DFT results

| Crystal | Symmetry | System | Functional | Remark | Result |
|---|---|---|---|---|---|
| CaSnAs₂ | #122 | - | DFT-PBEsol | without LO-TO splitting | highest zone-center phonon 240 cm⁻¹ |
| PbCdSnS₃ | #156 | - | DFT-PBEsol | without LO-TO splitting | highest zone-center phonon 242 cm⁻¹ |
| ordered Mg₀.₅Zn₀.₅O | #115 | at 1.5 GPa | DFT (r2SCAN) | - | lattice constant a 3.228 Å; lattice constant c 4.485 Å; density 4.322 g/cm³; mean distance to the nearest neighbour 1.960 Å; shortest distance from Zn to its first shell of neighbours 1.976 Å; longest distance from Zn to its first shell of neighbours 1.976 Å |
| ordered Mg₀.₅Zn₀.₅Sr | #225 | - | MACE-MPA-0 (machine-learned potential) | - | volume 33.3 Å³ per atom |